{"compound": "VBaO3", "space_group": "Pm-3m, cubic", "method": "LDA (VWN)", "calculated E_g [eV]": 0.00}
{"compound": "NiPt6Mn", "space_group": "P4/mmm, tetragonal", "method": "hybrid DFT (HSE06)", "DOS within ~0.2 eV of E_F [states/eV per atom]": 0.563, "spin polarisation of the electronic states near the Fermi level [%]": 4.68, "largest local spin magnetic moment μ_spin [μB]": 4.291}